1. GeSeS [I2_12_12_1]: DFT (PBEsol) mean S–neighbor distance (2 nearest neighbors) 2.239 Å
2. Hg6Au2SO3 [Pmm2]: PBE+D3(BJ) mean S–neighbor distance (2 nearest neighbors) 2.374 Å